Compound	Symmetry	System	Method	Remark	Highest phonon wavenumber at q = 0 (without LO–TO splitting) [cm^-1]
C14H24Pb2	C2/m, No. 12	-	PET-OMAD-S+D3(BJ) (machine-learned potential)	without LO-TO splitting	3097
Mn5Co	Pmmm, No. 47	-	MEAM (force field)	without LO-TO splitting	248
tetragonal yttrium pyrogermanate	-	-	r²SCAN	without LO-TO splitting	888
tetrafluoromethane (CF4)	C2/c, No. 15	pressurized to 4 GPa	r2SCAN+D3(BJ)	without LO-TO splitting	1311
KCdCl2Br	P4/mmm, No. 123	-	BLYP	without LO-TO splitting	205
ordered MgSnP1.5As0.5	C2, No. 5	-	PET-MAD-S 1.6 (machine-learned potential)	without LO-TO splitting	347
Co3CuAl3	R3m, No. 160	-	PET-OMat-S (machine-learned potential)	without LO-TO splitting	363
GaIn2B2P4N	Imm2, No. 44	-	PET-MAD-S 1.6 (machine-learned potential)	without LO-TO splitting	802
Sn6Ge5Pb	P3m1, No. 156	-	PET-MAD-S 1.6 (machine-learned potential)	without LO-TO splitting	250
higher manganese silicide Mn4Si7	-	-1.6% [001] uniaxial strain	r²SCAN	without LO-TO splitting	553
LaSeH	P-6m2	-	GGA-PBEsol	without LO-TO splitting	1043
CoPTe	P2_13, No. 198	-	GGA-PBEsol	without LO-TO splitting	363
Ca2PbCl6	P-31m, No. 162	-	rev-vdW-DF2	without LO-TO splitting	237
WAu	Pm-3m	-	SevenNet-l3i5 (machine-learned potential)	without LO-TO splitting	133
RbAuTeSe2	C2/c, No. 15	-	r²SCAN	without LO-TO splitting	230
Sr4HgPb2	R-3m	-	GGA-PBEsol	without LO-TO splitting	112